Simulation summary

* Si-Si oxidation in the Si(SiH3)F2-SiH3 silicon cluster model by HOCl(aq), stepwise oxidative pathway, 1 M etchant, 3 added explicit waters: PBE0-D3(BJ)/SMD//B3LYP-D4 (remark: this method missed its lab check) Gibbs energy barrier at 25 °C (largest rise from the reactants or any minimum reached first) 48.4 kJ/mol, log10 of the Eyring rate per bond in s⁻¹ (25 °C, 1 mol/L of etchant) 4.3
* Ge–Si oxidation reaction between HO2⁻ and the GeH(OH)2–SiH3 molecular cluster model of SiGe in aqueous solution, stepwise oxidative pathway, 1 M etchant, 3 added explicit waters: PBE0-D3(BJ)/SMD//B3LYP-D4 (remark: this method missed its lab check; ωB97M-V's barriers for Ge and SiGe are far above those from measured etch rates) Gibbs energy barrier at 25 °C (largest rise from the reactants or any minimum reached first) 25.4 kJ/mol, log10 of the Eyring rate per bond in s⁻¹ (25 °C, 1 mol/L of etchant) 8.3
* oxidation of the Ge–Si bond in the SiGe cluster model Ge(SiH3)(OH)2-SiH3 by H2O2 in aqueous solution, +2 explicit H₂O, c(etchant) = 1 mol/L, stepwise oxidation, alternative to the most favorable path found: PBE0-D3(BJ)/SMD//B3LYP-D4 (remark: this method missed its lab check; ωB97M-V's barriers for Ge and SiGe are far above those from measured etch rates) Gibbs energy barrier at 25 °C (largest rise from the reactants or any minimum reached first) 79.7 kJ/mol
* Ge-Ge bond cleavage by HF in the germanium cluster model GeH(GeH3)F-GeH3 in water, associative attack at 1 molar etchant, with 3 more water molecules included explicitly: PBE0-D3(BJ)/SMD//B3LYP-D4 (remark: this method missed its lab check; ωB97M-V's barriers for Ge and SiGe are far above those from measured etch rates) Gibbs energy barrier at 25 °C (largest rise from the reactants or any minimum reached first) 145.8 kJ/mol, log10 of the Eyring rate per bond in s⁻¹ (25 °C, 1 mol/L of etchant) -12.7
* Ge-Ge scission by H2O(l) (Ge model cluster: Ge(GeH3)2(OH)-GeH3), 3 additional explicit water molecules, pure water, direct pathway without an adduct: LC-ωPBE-D3(BJ)/SMD//B3LYP-D4 (remark: this method missed its lab check; rough, as its top isn't a saddle; ωB97M-V's barriers for Ge and SiGe are far above those from measured etch rates) Gibbs energy barrier at 25 °C (largest rise from the reactants or any minimum reached first) 160.1 kJ/mol, log10 of the Eyring rate per bond in s⁻¹ (25 °C, in pure water) -15.2
* oxidation of the Ge–H bond in the SiGe cluster model Ge(SiH3)2F–H by H2O2 in aqueous solution, 3 additional H2O treated explicitly, etchant at 1 mol dm⁻³, oxidation in one elementary step as an alternative to the lowest route found: LC-ωPBE-D3(BJ)/SMD//B3LYP-D4 (remark: this method missed its lab check; ωB97M-V's barriers for Ge and SiGe are far above those from measured etch rates) Gibbs energy barrier at 25 °C (largest rise from the reactants or any minimum reached first) 188.7 kJ/mol
* the aqueous cleavage of the Si-H bond of Si(OSiH3)3-H (a cluster model of silicon's native oxide) by HCl, 3 further explicit waters, etchant at 1 mol/L, its parts already together, direct path with no adduct: PBE0-D3(BJ)/SMD//B3LYP-D4 (remark: this method missed its lab check) Gibbs energy barrier at 25 °C (largest rise from the reactants or any minimum reached first) 129.5 kJ/mol, log10 of the Eyring rate per bond in s⁻¹ (25 °C, 1 mol/L of preassociated etchant) -9.9
* the aqueous cleavage of the Si-Si bond of SiH-Si at a corner of a ten-atom cage cut from silicon and capped with H, as on a (111) face (a cluster model of silicon) by HF, 3 further explicit waters, etchant at 1 mol/L, an alternative to the lowest path found, direct path with no adduct: ωB97M-V/C-PCM//B3LYP-D4 (remark: this method missed its lab check) Gibbs energy barrier at 25 °C (largest rise from the reactants or any minimum reached first) 140.5 kJ/mol